First-principles data

[r2SCAN] orthorhombic sodium scandium vanadium oxide (NaScV2O6) in Pmc21, no. 26: D_calc = 4.42 g cm⁻³, energy relative to the most stable decomposition products = 46 meV/atom, cohesion energy = 6.01 eV atom⁻¹, DOS at the Fermi level = 0.18 per eV per atom
[r2SCAN] orthorhombic yttrium gallium nitride (Y4GaN5) in Pmn21, no. 31: D_calc = 6.00 g cm⁻³, energy relative to the most stable decomposition products = 144 meV/atom, cohesion energy = 5.88 eV atom⁻¹